Simulation summary

Within HSE06 hybrid DFT, an O vacancy with added H near the interface of amorphous Al2O3 on amorphous In3GaZn2O8 (0.4 Å into the amorphous Al2O3 from interface 1) (remark: one site in one model; a lower structure may be missing; the passivant doesn't stay bonded at the defect; includes a wider rearrangement of the stack; its depth differs with its charge; not checked against measurements) is found to have a binding energy of H relative to a free H atom (positive if bound), Fermi level at the VBM of amorphous In3GaZn2O8 of 5.04 eV, an energy gain on capture of a free H atom (positive if bound), Fermi level at the centre of the a-In3GaZn2O8 gap of 3.91 eV and a binding energy of H relative to a free H atom (positive if bound), Fermi level at the CBM of amorphous In3GaZn2O8 of 2.78 eV.